Simulation summary

amorphous form of InGaZnO4, O atom (bonded to 2 Ga and 1 Zn; 3.92 Å from the defect) at interstitial H (charge -1; as a hydroxyl; nearest metals Ga at 2.2 Å, Zn at 2.4 Å, Ga at 2.4 Å, In at 2.9 Å and Ga at 3.0 Å) | r²SCAN (remark: not checked against measurements; a learned potential made the glass; metals trap two of the electrons, and in HSE06 such forms are almost never as stable as charge +1; includes a lasting rearrangement of the glass; without the cell's charged background, about 0.2 eV higher per unit of positive charge; with the core hole its sign may differ) | initial-state O 1s binding-energy shift (relative to its element's mean in the defect-free film): -0.18 eV | initial-state O 1s binding-energy shift (relative to the same atom without the defect): -0.16 eV